Simulation summary

| Compound | Space group | Method | Volume [Å³ per atom] |
|---|---|---|---|
| In₄GaN₂Sb₃ | R3m | MS0 | 25.1 |
| Mg₂CdO₃ | Immm | OFR2 | 10.7 |